HSE06 hybrid DFT run on monoclinic HfO2 (P21/c), Lu on Hf's site next to Lu on Hf's site, charge -1, spin 1/2, about C1 symmetry, nucleus: O with 1 Hf at 2.10 Å and 2 Lu at 2.23 to 2.30 Å, with the most spin (remark: this charge is never the stable one) finished: isotropic ¹⁷O HFCC = -42.6 MHz, ¹⁷O anisotropic hfi parameter (A∥ − a)/2 = -122 MHz, ¹⁷O quadrupole coupling constant = -15.1 MHz, η = 0.18, integrated spin magnetization in the atom's Voronoi volume = 0.832 electrons, Ns↑ − Ns↓ in the atom's PAW sphere = 0.011 electrons